compound  symmetry  system  method  remark  specific surface energy [J m⁻²]  expt.
AuSnBi  F-43m  (110) surface, 12.1 Å film  HSE06  doubtful: it includes the strain energy of another functional's geometry  0.43  -
Ag  No. 225  (311) face, 15.9 Å thick  TM  doubtful: it includes the strain energy of another functional's geometry  1.41  Ag (Fm-3m): mean surface energy 1.14 J/m² (crystal-vapour)
Pu  No. 70  (010) face, 4.1 Å thick  PET-OMat-S (machine-learned potential)  -  1.55  -
CuAg₄  No. 123  (110) face, 8.0 Å thick  PBEsol  -  1.19  -